DFT results

[PBEsol] InGa3N3As (Cm), +2% biaxial strain in the (010) plane: density of states within about 0.2 eV of the Fermi energy = 0.090 states/eV per atom, strain energy E_s = 8.815 meV per atom, average of the two in-plane principal stresses (tension taken as positive) = 4.591 GPa